* tetragonal AlGa4Co in I4/mcm, No. 140: r2SCAN optical reflectivity R at 450 nm 60 %, optical reflectivity R at 550 nm 62 %, optical reflectivity R at 633 nm 62 %, optical reflectivity R at 650 nm 62 %
* orthorhombic Pt2Pd3Ni3 in Immm, No. 71: r2SCAN V/N 13.6 Å3/atom
* rhombohedral Y8GeTe3S3 in R-3m, No. 166: r²SCAN+rVV10 zz component of the Ge electric-field-gradient tensor in its principal axis system 0.57 ×10²¹ V/m², EFG asymmetry (Ge) 0.00, magnitude of C_Q(Ge) 2.70 MHz, max. NQR freq. (Ge) 0.451 MHz, zz component of the Te electric-field-gradient tensor in its principal axis system -6.75 ×10²¹ V/m², EFG asymmetry (Te) 0.61
* KTlCdF6 in P312: r²SCAN + SOC r2SCAN gap with SOC 3.77 eV